V2Pt2SSe7 (space group Pm), I substituting for Se (site 2 of 7), 1 in 14
functional: r2SCAN
remark: doubtful: the average over energy may be far from the value at the Fermi level itself, and can even change the other way
D(E) averaged from about 0.4 eV below to about 0.4 eV above E_F: 0.228 states/eV per atom

V2Pd5 (space group C2/c), (001) surface, 7.0 Å film
functional: TASK
remark: doubtful
work function φ: 3.94 eV

Ti2Sn3SSe9 (space group Cm, monoclinic)
functional: HSE03
theoretical band gap: 0.00 eV

Sr4Ni2Pt6Si3Ge5 (space group Fmm2, orthorhombic)
functional: HSE06
V/N: 18.7 Å^3/atom